DFT results

- glassy InGaZnO₄, Ga atom (bonded to 4 O; 3.86 Å from the defect) at interstitial H (charge -1; as H on metal; nearest metals Zn at 1.7 Å, In at 1.8 Å, Ga at 2.9 Å, Zn at 3.0 Å and In at 3.2 Å): HSE06 on r²SCAN geometries (remark: such values missed their lab check; a learned potential made the glass; usually not the lowest form at this charge; includes a lasting rearrangement of the glass) C_Q (e²qQ/h) of ⁷¹Ga -20.2 MHz